Si2H6* → 2 SiH3* on O-precovered Ru(0001) (5.9 O/nm²), simulation cell of 1.02 nm² in the surface plane | r²SCAN+rVV10//rev-vdW-DF2 (remark: the same calculation in rev-vdW-DF2 missed its lab check on clean surfaces' barriers; an adsorbate has partly split; it may split as it lands) | activation barrier relative to the adsorbed reactant: 0.64 eV
clean molybdenum (110) versus OH-terminated amorphous SiO2 (4.1 OH/nm²), initial uptake of Mo(CO)6 after the inhibitor butylphosphonic acid (100 Pa; a layer with a one-molecule gap in each cell wherever it stays), p_precursor = 10 Pa | transition-state theory on rev-vdW-DF2//r²SCAN+rVV10 (no better than guessing on published processes) (remark: this method missed its lab check on sticking probabilities; first steps on ideal surfaces, not a film's selectivity; one patch of a glass that a learned potential made; the slab has a lower form; this approach missed its lab check on selectivity; uptake on Mo(110) may be too low; uptake on SiO2 may be too high) | orders of magnitude by which uptake on Mo(110) is faster than on SiO2 at 150 °C: -63.3 | orders of magnitude by which uptake on Mo(110) is faster than on SiO2 at 250 °C: -51.8
Ga-doped 4H-SiC (P6₃mc, 1.3×10²¹ cm⁻³, 2.78% of Si sites substituted), neutral impurity under periodic boundary conditions, hexagonal-layer site surrounded by 4 C, site-symmetry group 3m, cell held at the undoped r2SCAN lattice, without spin-orbit coupling | LAK on r²SCAN geometries (remark: the same calculation in HSE06 missed its lab check; another form is close in energy, and other methods may prefer it) | calculated band gap change of the undoped host at the same hole concentration in a jellium background: 0.035 eV | hole optical mass in the jellium-doped pure host at equal carrier density: 1.06 m_e | unscreened plasma energy of the pristine host with as many holes and a uniform compensating background charge: 1.32 eV
amorphous InGaZnO4 (cooled at 3 K/ps), Ga atom (bonded to 4 O; 3.98 Å from the defect) at an O vacancy (charge 0; the missing O was bonded to 3 In; nearest metals In at 1.9 Å, In at 2.0 Å, In at 2.1 Å, Zn at 2.9 Å and Ga at 3.4 Å) | DFT-r2SCAN (remark: not checked against measurements; a learned potential made the glass; with the core hole its sign may differ) | initial-state ΔBE(Ga 1s) vs. the Ga mean in the defect-free film: 0.20 eV | Ga 1s binding energy shift in the initial-state approximation, relative to the same atom without the defect: -0.06 eV
Co (space group P63/mmc, No. 194), diffusion of interstitial H, ferromagnetic state | r²SCAN on rescaled RPBE geometries (remark: the same calculation in RPBE missed its lab check on activation energies; this functional tends to overestimate metals' moments) | migration energy for three-dimensional diffusion excluding zero-point energy: 0.57 eV | activation energy for three-dimensional migration including RPBE zero-point energy: 0.60 eV
threefold-coordinated Si atom bonded to two Ge and one O close to the interface between a HfO2/SiO2 bilayer and Si0.75Ge0.25(001) epitaxially strained to Si, 0.4 Å into the Si0.75Ge0.25 from interface 4, the lower (001) face of Si0.75Ge0.25 against SiO2, total charge 0, reaction: among the atoms of Si• + H2S, a step that breaks Hf-S and forms Si-S and Hf-H | LC-ωPBE (remark: one path at one site in one model; a more direct path may be much lower; not checked against measurements) | forward reaction barrier: 0.91 eV | energy of the transition state relative to the final state: 0.31 eV
a free-standing (011) film of 8 cation layers cut from polar orthorhombic (Pca21) ZrO2, polar axis c, with 1 H2O taken up on each face and 1 × (H⁺ taken off on the positive face and H⁺ added on the negative face) per 38 Å² cell | LDA on r²SCAN+rVV10 geometries (remark: not checked against measurements; sensitive to the arrangement of H) | E_vac(P+ face) − E_vac(P− face): 0.02 eV
zinc-blende ZnSe, H interstitial defect next to a H interstitial defect, lowest-energy configuration for each charge state | DD-r²SCAN (remark: the pair may not be bound; not checked against measurements) | lowest principal value of the defect elastic dipole, q = +2, Fermi energy at the valence-band maximum (expansion positive): 11.5 eV | intermediate principal value of the force dipole tensor (elastic dipole, positive for dilation of the crystal) in the +2 charge state, EF at the valence band top: 13.1 eV | largest principal elastic dipole component, q = +2, Fermi level referenced to and set at the VBM (positive sign for lattice dilation): 15.9 eV
clean tungsten (110) surface, reaction [S]* + Mo(NMe2)4 → NMe2* + [S]Mo(NMe2)3* (Mo(NMe2)4 = tetrakis(dimethylamido)molybdenum) at a full inhibitor layer of butanethiol (bound by BuSH → C4H9* + S* + ½ H2; 2.7 per nm²), less one molecule per cell,, lateral cell area: 1.48 nm² | r²SCAN+rVV10 (remark: not checked against measurements; from a constrained structure, not a true saddle; the top may be a constrained point on the way into the layer) | apparent barrier (transition state vs. separated reactants): -0.28 eV
Mg1 O1 (space group Fm-3m, No. 225), decohesion between adjacent (211) planes, cleavage across an interplanar gap of 0.86 Å, exposing Mg and O atoms on each side | DFT-r2SCAN | largest site magnetic moment with the two halves pulled rigidly apart by 2.6 Å: 0.28 Bohr magnetons | largest site magnetic moment with the two halves pulled rigidly apart by 3.6 Å: 0.42 Bohr magnetons | maximum local magnetic moment at large rigid separation: 0.43 Bohr magnetons
Ti_Se in free-standing monolayer 2H-WSe2 | rev-vdW-DF2 (remark: such values missed their lab check) | charge-state transition level (+/0) referenced to the VBM: -0.05 eV | charge-state transition level (+/0) under the CBM: 1.65 eV | (+1/0) charge transition level relative to the vacuum level: -5.36 eV | charge-state transition level (0/-) referenced to the VBM: 1.79 eV | charge-state transition level (0/-) under the CBM: -0.19 eV | (0/-1) charge transition level relative to the vacuum level: -3.53 eV
clean molybdenum (110) surface, full inhibitor layer of benzenethiol (bound by PhSH → C6H5* + S* + ½ H2), grafting density 2.0 molecules/nm², 1.54 nm² simulation cell | RPBE//r²SCAN+rVV10 (remark: r2SCAN+rVV10 missed its lab check on layers' densities and losses; the first product reacted further; this form may be reached only by further steps) | average reaction energy per molecule: -2.97 eV | adsorption reaction energy of the weakest-bound molecule in the layer (negative = exothermic): -2.23 eV